| formula | case | method | remark | difference in gas-referenced transition-state energy between the covered and clean surfaces (covered − clean) [eV] |
|---|---|---|---|---|
| reaction Ru(cymene)(tmm)* → Ru(CH2C(CH)CH2)(cymene)* + H* on Ru(0001) precovered with 5.0 H per nm² | 1.59 nm² cell, cymene: p-cymene, tmm: trimethylenemethane | r2SCAN+rVV10//rev-vdW-DF2 | the same calculation in rev-vdW-DF2 missed its lab check on clean surfaces' barriers; the search may have missed a lower arrangement of the layer; the clean surface's value is doubtful | 0.33 |
| I–H bond scission in adsorbed HI on Mo(110) with an I precoverage of 6.2 × 10^14 cm⁻² | 1.12 nm² cell | optB88-vdW//rev-vdW-DF2 | the same calculation in rev-vdW-DF2 missed its lab check on clean surfaces' barriers; the clean surface's value is doubtful | 0.69 |